DFT results

With HSE06 at r2SCAN's lattice, we obtain for N on C's site next to P on Si's site in 4H-SiC (P63mc) (4H polytype, charge 0, Cs symmetry) a ⟨d(P–C)⟩ over 3 C neighbors of the defect P of 1.803 Å and a ⟨d(N–Si)⟩ over 3 Si neighbors of the defect N of 1.780 Å.